DFT results

| formula | space group | method | elastic constant C44 [GPa] | Poisson's ratio (Hill average) | longitudinal speed of sound in a polycrystal [km/s] | transverse speed of sound in a polycrystal [km/s] | elastic Debye temperature [K] |
|---|---|---|---|---|---|---|---|
| ordered ZrSiTe$_{0.5}$Se$_{0.5}$ | P4mm | PET-MAD-S 1.6 (machine-learned potential) | 40.53 | 0.163 | 4.200 | 2.665 | 315.3 |